DFT results

cleavage by F⁻ in water of the Si–N bond of a corner Si(OH)-NH unit in the silicon nitride cage cluster Si4(NH)6 with its remaining corners capped by H, 3 additional explicit water molecules, 1 M etchant, associative pathway, not the lowest path found / ωB97M-V/C-PCM//B3LYP-D4 (remark: this method missed its lab check; ωB97M-V's Si-N barriers are far below those from measured etch rates) / maximum Gibbs energy rise from the reactants or any minimum to a later transition state at 25 °C 56.1 kJ mol⁻¹
rock salt-type GaN:Sb (8.33% of cations), stress-free, Ga44Sb4N48 SQS supercell, one configuration / r2SCAN+rVV10 / ECN of Ga 5.8 / average bond length of Ga 2.121 Å / ECN of Sb 5.7 / average bond length of Sb 2.266 Å / ECN of N 5.7 / average bond length of N 2.130 Å
two-atom system of uncharged Ge and Kr in free space, lowest-energy electronic solution found, vs. two non-interacting atoms / scalar-relativistic MP2 (remark: not checked against measurements) / E_int at R = 0.8 Å 342.7 eV / E_int at R = 0.9 Å 213.0 eV / E_int at R = 1 Å 138.7 eV / E_int at R = 1.1 Å 92.91 eV / E_int at R = 1.2 Å 63.00 eV / E_int at R = 1.3 Å 42.90 eV
gas-phase reaction Hf(iPr)4 → Hf(iPr)3 + iPr / r2SCAN-D4//PBE0-D3(BJ) (remark: not checked against measurements) / bond dissociation enthalpy, ΔH_298 275.7 kJ mol⁻¹
gaseous AlMe2Cl, name: chlorodimethylaluminium (DMAC) / binary-encounter-Bethe (BEB) theory on Hartree-Fock orbitals with an ωB97M-V threshold (remark: not checked against measurements) / σ_ion (total, electron impact, 100 eV) 11.4 Å² / σ_ion (total, electron impact, 200 eV) 8.78 Å² / σ_ion (total, electron impact, 500 eV) 5.01 Å² / σ_ion (total, electron impact, 1000 eV) 3.00 Å²
a single Ru adatom on Mo(110) with Ir in a quarter of its top layer / r2SCAN+rVV10 (remark: not checked against measurements; the added element's arrangement is assumed) / hopping diffusion barrier E_hop along the lowest-barrier direction 0.882 eV
α-quartz SiO2 (P3221), C on Si's site next to a vacancy of O, charge -1, spin 1/2, about C1 symmetry, nucleus: Si with 5 O at 1.64 to 1.88 Å, 2.79 Å from the atom with the most spin / DD-PBE0 on HSE06 geometries / local spin population from Voronoi analysis 0.016 electrons
2H-AlN, As_i defect, q = -1 / HSE06 (partly with r2SCAN force constants) + T-matrix (remark: not checked against measurements; the defect's scattering is probably a little low; a weak resonance can come from the cell's size; rough, as a distortion around the defect is nearly unstable) / resonance frequency for phonon scattering 2.1 THz
Si-I, (Cu_i–B_Si) defect complex, charge 0, C3v symmetry, local vibrational mode: the only one found about its light atoms / RPBE at r2SCAN's lattice (remark: further local modes may be missing) / harmonic frequency calculated in the 64-atom host supercell with one k-point 671 1/cm
Os (P6_3/mmc, No. 194), 1/3[1-100](0001) slip, ε_xx = ε_yy = +2%, with x and y in the plane / PBEsol on r2SCAN geometries (remark: not checked against measurements) / unstable stacking fault energy γ_usf with relaxation only normal to the slip plane 1393 mJ/m² / generalised stacking fault energy at complete slip, with relaxation restricted to the normal direction 876 mJ/m²
rocksalt-TiN(001)/fcc-Cu(111) interface, written bottom/top, 3:5 surface unit cells matched, mismatch strain up to 1.7%, each crystal twisted by 14° from the previous one (close-packed rows) / DFT (r2SCAN) (remark: an idealized interface) / area-normalized net Bader charge of the bottom TiN slab 1.0 e/nm² / Bader charge per area on the upper Cu (positive = electron loss) -1.0 e/nm²
amorphous In-Ga-Zn oxide (In:Ga:Zn = 2:3:1), O atom (bonded to 2 In and 1 Ga; 3.15 Å from the defect) at an O vacancy (charge 0; the missing O was bonded to 1 In and 2 Ga; nearest metals In at 1.4 Å, Ga at 2.0 Å, Ga at 2.5 Å, Zn at 3.5 Å and Ga at 3.5 Å) / DFT (r2SCAN) (remark: such values missed their lab check; a learned potential made the glass) / ¹⁷O quadrupolar coupling constant C_Q 5.46 MHz / η (EFG) 0.26
Si0.5Ge0.5(100)-(2×1) with one H per dimer atom, etch step (*Ge)2(*SiH)GeH + HCl(g) → (*Ge)2(*SiH)GeCl + H2(g) (HCl replacing H), simulation cell with a 1.22 nm² cross-section parallel to the surface / HSE06-D3(BJ)//r2SCAN+rVV10 (remark: not checked against measurements; one random arrangement of the alloy) / E_ads before reaction (negative = bound) -0.25 eV / net reaction energy including product desorption, relative to the separated reactants -0.67 eV / energy of the adsorbed products relative to the separated reactants, before desorption -0.74 eV / desorption energy of the volatile product 0.07 eV
aqueous cleavage of the Ge-H bond of GeH(GeH3)2-H (a cluster model of germanium) by HO2⁻ (keeping its O-O bond), 3 extra explicit H2O, [etchant] = 1 M, direct route, no adduct / ωB97M-V/SMD//B3LYP-D4 (remark: this method missed its lab check; ωB97M-V's barriers for Ge and SiGe are far above those from measured etch rates) / gas-phase electronic term ΔE‡_gas of the Gibbs energy of activation at 25 °C 22.3 kJ mol⁻¹ / contribution of implicit solvation to the free energy of activation at 25 °C 63.7 kJ mol⁻¹ / ZPE correction to the activation free energy at 25 °C -5.8 kJ mol⁻¹ / thermal correction to ΔH‡ at 25 °C (ZPE not included) 0.6 kJ mol⁻¹ / entropy correction (-TΔS) to the Gibbs activation energy at 25 °C 51.7 kJ mol⁻¹
gas-phase reaction Hf(N(CH3)2)4 → Hf(CH3NCH2)(N(CH3)2)2 + HN(CH3)2 / optB88-vdW//PBE0-D3(BJ) (remark: the same calculation in ωB97M-V missed its lab check on main-group barriers; the saddle lies below the separated products) / enthalpy of activation at 298 K for a single step 147.7 kJ mol⁻¹
Si2N2O (Cmc2_1, No. 36), Al_Si defect, total spin moment of 1 μB in the 0 charge state and 0 μB in the -1 charge state / DFT (r2SCAN) (remark: such values missed their lab check) / 1D effective phonon energy ħΩ, charge 0, 0/-1 CCD 40 meV / relaxation energy in charge state -1, from the equilibrium geometry of charge state 0 0.40 eV / mean number of phonons emitted (Huang–Rhys factor) on relaxing in charge state -1 from the charge 0 geometry 4.7 / 1D effective phonon energy ħΩ, charge -1, 0/-1 CCD 53 meV / PL band width W(0 K) for electron capture by the 0 state 0.48 eV
an isolated pair of neutral Ga and Cs atoms, lowest electronic state found, classical scattering by the repulsive part of the potential, by centre-of-mass energy / scalar-relativistic MP2 (remark: not checked against measurements) / momentum-transfer cross section at 100 eV 4.95 Å² / momentum-transfer cross section at 300 eV 3.03 Å² / momentum-transfer cross section at 1000 eV 1.68 Å² / momentum-transfer cross section at 3000 eV 0.880 Å²
O vacancy with added F near the interface of SiO2 on the polar faces of 4H-SiC, in a-SiO2 0.9 Å from interface 1, the Si-face 4H-SiC(0001)/a-SiO2 interface / DFT (r2SCAN) (remark: one site in one model; not checked against measurements) / passivation reaction energy referenced to F2 molecules, with the Fermi level at midgap of 4H-SiC (negative = exothermic) -4.31 eV / passivation reaction energy (negative if exothermic) from HF, releasing 1/2 H2 (Fermi level at mid-gap of 4H-SiC) -1.50 eV
NH on clean W(110), undissociated, 0.88 molecules/nm² / r2SCAN+rVV10 / net atoms-in-molecules (Bader) charge on the adsorbate -1.02 e / change in work function on adsorption (ΔΦ) -0.30 eV / adsorbate magnetic moment, Hirshfeld spin analysis, magnitude 0.00 Bohr magnetons
Pca21-phase HfO2 doped with 6.25% Y and 3.12% Ti (cation-site basis) and containing 1.56% compensating O vacancies (O-site basis), zero pressure, single Hf29Y2TiO63 SQS realization, lowest switching path found with all atoms free to move independently, 32 f.u. / HSE06 on r2SCAN+rVV10 geometries (remark: not checked against measurements) / switching barrier E_b 34.1 meV per formula unit
antimony-doped silicon (Fd-3m) with a substitutional dopant concentration of 9.2×10²⁰ cm⁻³ (1.85 at.%), neutral dopants arranged periodically, fixed undoped r2SCAN cell, without spin-orbit interaction / LAK on r2SCAN geometries (remark: not checked against measurements) / number of free electrons per dopant atom 1
amorphous In-Zn oxide (In:Zn = 5:1), In atom (with a share of the trapped electrons; neighbours O at 2.12, 2.16 and 2.19 Å; nearest metal Zn at 2.78 Å; 2.99 Å from the defect) at interstitial H (charge -1; as a hydroxyl; nearest metals Zn at 2.5 Å, In at 2.6 Å, In at 2.8 Å, In at 2.9 Å and In at 2.9 Å) / DFT (r2SCAN) (remark: a learned potential made the glass; it may ionize in a larger cell; metals trap two of the electrons, and in HSE06 such forms are almost never as stable as charge +1; includes a lasting rearrangement of the glass) / sphere-projected s population difference for the same atom (defective minus defect-free) 0.15
wz-GaN with a cation-site In concentration of 4.17%, σ = 0, Ga46In2N48 SQS (one configuration), homogeneous P reversal, wurtzite → h-BN-like → inverted wurtzite / DFT (r2SCAN) (remark: the same calculation in r2SCAN+rVV10 missed its lab check; real films switch at far lower fields) / intrinsic coercive field from the maximum slope of the switching path, forward 38.4 MV/cm / theoretical intrinsic coercivity from the steepest slope of the polarization-reversal path, backward 38.3 MV/cm
gas-phase reaction WHF5 → WF4 + HF / r2SCAN-D4//PBE0-D3(BJ) (remark: not checked against measurements) / ΔH‡ (298 K), one step 155.9 kJ mol⁻¹
polar orthorhombic (Pca21) HfO2 with Mg on 6.25% of the cation sites and compensating vacancies on 3.12% of the O sites, biaxially strained (+2%) (111) film, one Hf30Mg2O62 special quasi-random supercell, monodomain state, direction 1 the long axis and direction 3 the polar axis, with P measured from fluorite / DFT (PBEsol) (remark: not checked against measurements) / elastic constant C11 284 GPa / elastic constant C22 356 GPa / elastic constant C33 367 GPa / elastic constant C23 114 GPa / elastic constant C13 83 GPa / elastic constant C12 105 GPa
reactant complex of the gas-phase abstraction Cu(iPr-amd) + OH → Cu(CH3CH(CH3)NC(CH3)NC(CH3)CH3) + H2O, doublet; iPr-amd: N,N'-diisopropylacetamidinate / ωB97X-D3(BJ) / relative entropy at 298 K and 1 bar (vs. separated reactants) -137.6 J/(mol K) / Cu–O bond length (additional bond between the reactants) 1.78 Å / Mayer bond order of the additional Cu–O bond between the two reactants 1.06 / overall charge on the first reactant's atoms by Hirshfeld (stockholder) partitioning 0.38 e / summed atomic spin populations Σρ_spin of the reactant 1 fragment 0.84
(Ca, Si)-codoped w-AlN with Ca on 16.7% and Si on 16.7% of cation sites, stress-free, Al32Ca8Si8N48 SQS supercell, one configuration / DFT (PBEsol) (remark: the same calculation in r2SCAN+rVV10 missed its lab check; functionals disagree widely) / kt² 4.8 %
amorphous multicomponent oxide with In, Ga and Zn cations in a mole ratio of 5:1:6, In atom (bonded to 5 O; 3.08 Å from the defect) at interstitial H (charge -1; as a hydroxyl; nearest metals In at 2.6 Å, In at 2.7 Å, In at 2.7 Å, Zn at 2.8 Å and Ga at 2.9 Å) / HSE06 on r2SCAN geometries (remark: such values missed their lab check, which had only other elements; a learned potential made the glass; metals trap two of the electrons, and in HSE06 such forms are almost never as stable as charge +1; includes a lasting rearrangement of the glass) / ¹¹⁵In quadrupolar coupling constant C_Q 302 MHz
Ge-substituted GaN in the rocksalt structure (cation-site occupancy: 18.8% Ge, 6.25% compensating vacancies), stress-free, Ga36Ge9N48 SQS supercell, one configuration / DFT (PBEsol) (remark: the same calculation in HSE06 missed its lab check) / calculated band gap (counting any defect levels) 0.90 eV
tetragonal-phase Hf0.5Zr0.5O2 with space group P42/nmc, Hf16Zr16O64 SQS supercell, one configuration, matched to the polar phase's (011) plane at 0% biaxial strain, own lowest-energy orientation / r2SCAN+rVV10 / ECN of Hf 6.4 / average bond length of Hf 2.135 Å / ECN of Zr 6.5 / average bond length of Zr 2.148 Å / ECN of O 3.2 / average bond length of O 2.141 Å
amorphous InGaZnO4 (cooled at 3 K/ps), O atom (bonded to 2 In and 2 Zn at 2.03 to 2.21 Å), defect-free, quenched sample 5 / HSE06 on r2SCAN geometries (remark: such values missed their lab check; a learned potential made the glass) / ¹⁷O quadrupolar coupling constant C_Q 3.37 MHz
decomposition of surface-bound CH3C(C)CHC(CH)CH3 to surface-bound CH3C(CH)CHC(C)CH2 and hydrogen adatom on Ru(10-15) / RPBE//rev-vdW-DF2 (remark: not checked against measurements) / ΔE_rxn (species adsorbed separately) -0.63 eV